Calculations on atomic P on the Ru(10-11) surface (1.5 P atoms/nm², most stable site) with rev-vdW-DF2 (remark: this method missed its lab check on pure metals) yield an E_ads(P) vs. PH3(g) − 3/2 H2(g) (exothermic if < 0) of -3.01 eV.